HSE06+D3(BJ) run on BiSbOS2 (space group Cmme), As substituting for S (4-fold site), 1 in 12 finished: computed electronic gap between occupied and empty levels = 0.000 eV